Computed values

DFT (PBEsol) gives BAl₂P₂As in Imm2, no. 44 a harmonic mean of the directional hole effective masses of 0.298 m₀.
DFT (PBE) predicts that MgCd₃Zn₂S₆ in P3m1, no. 156 (+2% (0001) biaxial strain, out-of-plane dimension fixed) has a harmonic mean of the directional hole effective masses of 0.424 m₀, an elastic strain energy of 6.597 meV atom⁻¹ and an average in-plane normal stress (+ tensile, − compressive) of 2.402 GPa.
GLLB-SC predicts that YScInN₃ in C2/m, no. 12 has a harmonic mean of the directional hole effective masses of 0.693 m₀.
PBEsol+U predicts that CoMgF₄ in Cmmm, no. 65 has a harmonic mean of the directional hole effective masses of 5.657 m₀ and a largest local spin magnetic moment μ_spin of 2.813 μ_B.